Task: estimate the DFT-PBE result for calcite-type CoCO3 (spins ferromagnetic).
Answer: net magnetic moment 0.6 μB per atom

Task: estimate the PBE+U result for Li2CrNiO4 [Imma].
Answer: net magnetic moment 0.5 μB per atom

Q: What does DFT-PBEsol give for Ti4CrMoN6 [C2/m] (+3.6% uniaxial strain along [100])?
A: The net magnetic moment is 0.2 μB per atom.

Task: estimate the vdW-DF-C09 result for cubic Ni-Co-Al compound NiCoAl [F-43m] (-0.75% biaxial strain in the (001) plane).
Answer: net magnetic moment 0.3 μB per atom